| compound | symmetry | system | theory | remark | ionization potential [eV] |
|---|---|---|---|---|---|
| HgPb2Br4(001) | No. 12 | 21.7 Å thick film | GGA-PBEsol | - | 6.41 |
| K2NaIrH6(110) | No. 225 | 5.7 Å thick film | DFT-LDA | - | 4.15 |
| ordered Mg0.5Zn0.5Te(010) | No. 33 | 8.9 Å thick film | DFT-LDA | - | 5.79 |
| Ga2AlBAs4(010) | No. 8 | 5.7 Å thick film | r2SCAN meta-GGA | - | 5.33 |
| HgSb2 | I41/amd | (110) surface, 8.2 Å film | r2SCAN+SOC | - | 4.44 |
| ordered Ga0.25Al0.75As0.75Sb0.25(11-20) | No. 156 | 10.2 Å thick film | DFT-LDA | - | 5.13 |
| Hg2ZnSTe2(11-20) | No. 156 | 8.7 Å thick film | TASK | - | 5.46 |
| Na3H2I | - | (100) thin film, thickness t ≈ 9 Å (ordered-cell indices), Rb substitution at the outermost Na sites | GGA-PBEsol | - | 3.64 |
| VMoF6(10-10) | No. 148 | 4.5 Å thick film | r2SCAN meta-GGA | - | 6.25 |
| Sr2CdO3 | P-3m1 | (10-10) surface, 15.4 Å film | r2SCAN+rVV10 | doubtful: the cells may differ in a second way, such as a distortion that only some of them made, so their differences needn't come from the stated change | 3.66 |
| Ga3NPAs(100) | No. 44 | 3.7 Å thick film | GGA-PBEsol | - | 4.74 |
| Y2Te3 (yttrium(III) telluride) | No. 70 | (001) surface plane, 12.9 Å thick film | HSE06 hybrid DFT | - | 5.46 |
| ordered Cd0.8Zn0.2S(100) | No. 44 | 8.1 Å thick film | HSEsol | - | 6.65 |
| NpCl4 | I41/amd | (110) surface, 11.6 Å film | r2SCAN meta-GGA | doubtful: the cell isn't fully relaxed | 6.94 |
| LiZnCl3 | - | sheet | HISS | - | 9.41 |
| ordered In0.5Al0.5Cl3 | - | 2D slab | GGA-PBEsol | - | 7.93 |
| ZrSnSSe3 | No. 6 | 2D slab, 2 monolayers | DFT-LDA | doubtful | 6.17 |
| ordered Mg0.25Cd0.75S0.25Te0.75(11-20) | No. 156 | 8.9 Å thick film | r2SCAN meta-GGA | - | 5.72 |
| LiLuTe2(11-20) | No. 166 | 18.9 Å thick film | GGA-PBEsol | - | 4.78 |
| ordered Rb0.2K0.8F | - | (110) thin film, ≈11-Å-thick layer, film plane {321} in the underlying cubic frame, outermost K exchanged for Na | HISS | - | 8.09 |
| CaBi2O4 | No. 166 | 2D slab, 2 monolayers | DFT-LDA | - | 4.72 |
| ordered Hf0.5Zr0.25Ti0.25Se2 | No. 3 | 2D slab, 1 layer thick | HSE06+D3 | - | 5.94 |
| ordered Mg0.2Cd0.8S(11-20) | No. 160 | 4.1 Å thick film | r2SCAN meta-GGA | - | 6.34 |
| HgI2 (mercuric iodide) | - | 2D slab | DFT-LDA | - | 6.56 |
| TiS2I2 | - | hafnium substituting for titanium (Hf_Ti) in a sheet, substituted fraction x = 1/8 | TASK | - | 6.19 |
| NaBeP(100) | No. 129 | 7.5 Å thick film | vdW-DF3-opt1 | - | 3.78 |
| ZrSnPtS6 | No. 8 | 2D slab, 2 monolayers | r2SCAN+rVV10 | - | 6.68 |
| MnPt3O8 | - | antimony substituting for platinum (Sb_Pt) in a sheet, substituted fraction x = 1/9 | LDA+U | - | 6.61 |
| ordered InTe0.375Se0.375S0.25 | - | 2D slab | r2SCAN meta-GGA | doubtful | 5.97 |
| Cd3SSeTe(100) | No. 44 | 8.7 Å thick film | HSE06@PBE | - | 5.90 |
| CrGaSe3 | P21/m | sheet, 2 layers | r2SCAN+rVV10 | - | 5.76 |
| CaMgBi(100) | No. 139 | 4.5 Å thick film | HSE06 hybrid DFT | doubtful: this k-mesh is coarse for a metal | 3.67 |